Within DFT-HSE06, O-site N near the a-HfO2/a-In3GaZn2O8 interface (0.5 Å from interface 1 in a-HfO2, coordinated by 2 Hf, 1 In and 1 Zn) (remark: one site in one model; a metastable level; this method missed its lab check) is found to have a vertical charge transition level above the VBM of amorphous In3GaZn2O8 (charge 0 → -1) of 1.96 eV, a relaxation energy after the vertical transition from charge 0 to -1 of 1.13 eV, a vertical charge transition level above the VBM of amorphous In3GaZn2O8 (charge -1 → 0) of -0.17 eV, a relaxation energy after the vertical transition from charge -1 to 0 of 1.00 eV and a configuration-coordinate difference ΔQ between the 0 and -1 charge states of 4.7 amu^½ Å.